| Compound | Space group | Case | Functional | Workfunction [eV] |
|---|---|---|---|---|
| RuScBiO6(10-12) surface | P-31c | outermost layer 2 O, subsurface O | r²SCAN | 6.11 |
| CdPtCe(0001) surface | P-62m | outermost layer Ce3Pt, subsurface Pt2Cd3 | r²SCAN | 3.09 |
| UAsP(001) surface | P4/nmm | outermost layer P, subsurface U | r²SCAN | 4.88 |
| YRuSi | Pnma | (100) surface, ending in Y over Ru | r²SCAN | 2.60 |